DFT results

crystal, case, theory, remark, result
bare (100) face of TiN, "reaction Ru(tmm)(CO)3 → Ru(tmm)(CO)2* + CO* (Ru(tmm)(CO)3 = tricarbonyl(trimethylenemethane)ruthenium) at a full inhibitor layer of acetic acid (bound by AcOH → C2H3O2* + ½ H2; 5.6 per nm²), 1.78 nm² cell", optB88-vdW//r2SCAN+rVV10, "not checked against measurements; from a constrained structure, not a true saddle; its electronic state is in doubt", "TS energy relative to separated reactants 2.81 eV; energy barrier with respect to the adsorbed state 3.42 eV; inhibitor-induced shift in transition-state energy (inhibited minus uninhibited surface, each at its best site) 3.38 eV"
amorphous SiO₂ with 4.1 OH per 100 Å² of surface, "reaction [C2H3O2]* + Ru(EtCp)(dmpd) → dmpd* + [C2H3O2]Ru(EtCp)* (Ru(EtCp)(dmpd) = (2,4-dimethylpentadienyl)(ethylcyclopentadienyl)ruthenium) at a full inhibitor layer of acetic acid (bound by AcOH + OH* → C2H3O2* + H2O; 3.4 per nm²), 1.45 nm² cell", r2SCAN+rVV10, "not checked against measurements; a higher saddle may lie on the way; from a constrained structure, not a true saddle; one patch of a glass that a learned potential made; the slab has a lower form", TS energy relative to separated reactants 2.27 eV
amorphous HfO₂ with 6.7 OH per 100 Å² of surface, "reaction O-H* + HfCp(NMe2)3 → O-Hf(C5H5)(NMe2)2* + HNMe2 (HfCp(NMe2)3 = (cyclopentadienyl)tris(dimethylamido)hafnium) at a full inhibitor layer of iodoethane (bound by EtI → C2H5* + I*; 1.7 per nm²), less one molecule per cell,, 1.19 nm² cell", ωB97M-V//r2SCAN+rVV10, not checked against measurements; one patch of a glass that a learned potential made, "TS energy relative to separated reactants -0.88 eV; energy barrier with respect to the adsorbed state 0.65 eV; inhibitor-induced shift in transition-state energy (inhibited minus uninhibited surface, each at its best site) 0.93 eV; reaction energy with the products still adsorbed, referenced to the separated reactants -1.60 eV; reaction energy between isolated reactants and isolated products -1.11 eV"
"W (110), bare", "reaction Hf(NMe2)4 → C8H23HfN4* + H* (by C-H scission; Hf(NMe2)4 = tetrakis(dimethylamido)hafnium) at a full inhibitor layer of bis(dimethylamino)dimethylsilane (bound by SiMe2(NMe2)2 → SiC4H12N* + C2H6N*; 1.3 per nm²), 1.48 nm² cell", optB88-vdW//r2SCAN+rVV10, "not checked against measurements; an unconfirmed saddle; the inhibitors move aside, over an unknown barrier", "TS energy relative to separated reactants 0.84 eV; energy barrier with respect to the adsorbed state 1.76 eV; inhibitor-induced shift in transition-state energy (inhibited minus uninhibited surface, each at its best site) 3.76 eV"
bare Ru(0001), "reaction Hf(OtBu)4 → C16H35HfO4* + H* (by C-H scission; Hf(OtBu)4 = tetrakis(tert-butoxo)hafnium) at a full inhibitor layer of butanal (bound by butanal → C4H7O* + ½ H2; 3.8 per nm²), less one molecule per cell,, 1.57 nm² cell", rev-vdW-DF2//r2SCAN+rVV10, not checked against measurements, "TS energy relative to separated reactants 0.09 eV; energy barrier with respect to the adsorbed state 1.09 eV; inhibitor-induced shift in transition-state energy (inhibited minus uninhibited surface, each at its best site) 1.64 eV; reaction energy with the products still adsorbed, referenced to the separated reactants -0.56 eV"
(0001) surface of β-Si₃N₄ with 6.0 OH and 6.0 NH groups per square nanometre, "reaction O-[C4H12NSi]* + Ru(EtCp)2 → O-Ru(EtCp)* + [C4H12NSi]EtCp (Ru(EtCp)2 = bis(ethylcyclopentadienyl)ruthenium) at a full inhibitor layer of bis(dimethylamino)dimethylsilane (bound by SiMe2(NMe2)2 + H* → SiC4H12N* + C2H7N; 2.0 per nm²), less one molecule per cell,, 1.50 nm² cell", optB88-vdW//r2SCAN+rVV10, "not checked against measurements; from a constrained structure, not a true saddle; the slab has a lower form", TS energy relative to separated reactants 4.77 eV; energy barrier with respect to the adsorbed state 6.19 eV
"Cu (111), bare", "reaction Ru(tmm)(CO)3 → Ru(CO)3* + tmm* (Ru(tmm)(CO)3 = tricarbonyl(trimethylenemethane)ruthenium) at a full inhibitor layer of benzenethiol (bound by PhSH → C6H5S* + ½ H2; 5.4 per nm²), 1.48 nm² cell", optB88-vdW//r2SCAN+rVV10, "not checked against measurements; a surface atom is drawn up, over an unknown barrier; from a constrained structure, not a true saddle; its electronic state is in doubt", "TS energy relative to separated reactants 2.86 eV; energy barrier with respect to the adsorbed state 3.41 eV; inhibitor-induced shift in transition-state energy (inhibited minus uninhibited surface, each at its best site) 2.96 eV"
amorphous Al₂O₃ with 7.2 OH per 100 Å² of surface, "reaction O-[C6H15Si]* + MoO2Cl2 → O-MoOCl2(O[C6H15Si])* at a full inhibitor layer of butyl(dimethylamino)dimethylsilane (bound by SiMe2(nBu)(NMe2) + H* → SiC6H15* + C2H7N; 2.7 per nm²), less one molecule per cell,, 1.11 nm² cell", optB88-vdW//r2SCAN+rVV10, not checked against measurements; an unconfirmed saddle; one patch of a glass that a learned potential made; the reference layer relaxed to a lower form; the slab has a lower form, TS energy relative to separated reactants 0.23 eV; energy barrier with respect to the adsorbed state 1.21 eV
"Mo (110), bare", "reaction Mo(CO)6 → Mo(CO)5* + CO* at a full inhibitor layer of butylphosphonic acid (bound by BuPO3H2 → PC4H10O3* + ½ H2; 5.9 per nm²), less one molecule per cell,, 1.54 nm² cell", rev-vdW-DF2//r2SCAN+rVV10, "not checked against measurements; from a constrained structure, not a true saddle; the reference layer relaxed to a lower form", "TS energy relative to separated reactants 7.06 eV; energy barrier with respect to the adsorbed state 7.41 eV; inhibitor-induced shift in transition-state energy (inhibited minus uninhibited surface, each at its best site) 11.68 eV"
Si₂₂C₂₂O₃₃H₆₆ supercell representing low-k OSG (SiCOH) with one terminal methyl per Si, "reaction Si-O + HBr → Si-Br + H-O of one molecule with one Si-O bond, mean over 3 typical bonds", r2SCAN+rVV10, "barely checked against measurements; the glass is a bond-switching model; probably about 0.2 eV too low, to judge by coupled cluster on molecules", barrier height ΔE‡ relative to the infinitely separated molecule and glass 1.19 eV; activation barrier ΔE‡ referenced to the molecule's most stable precursor state at the bond 1.37 eV
"hydroxylated monoclinic ZrO2(-111), with 4.5 bridging OH per nm²", "reaction O-H* + Ru(tmm)(CO)3 → O-Ru(CO)3(tmm·H)* (Ru(tmm)(CO)3 = tricarbonyl(trimethylenemethane)ruthenium) at a full inhibitor layer of bis(dimethylamino)dimethylsilane (bound by SiMe2(NMe2)2 + H* → SiC4H12N* + C2H7N; 2.3 per nm²), 1.33 nm² cell", optB88-vdW//r2SCAN+rVV10, "not checked against measurements; from a constrained structure, not a true saddle; other bonds change too; the reference layer relaxed to a lower form", "TS energy relative to separated reactants 4.11 eV; energy barrier with respect to the adsorbed state 4.61 eV; inhibitor-induced shift in transition-state energy (inhibited minus uninhibited surface, each at its best site) 3.98 eV"